DFT results

* Ti2V3C4 [C2/m], (201) face: r2SCAN work function 3.5 eV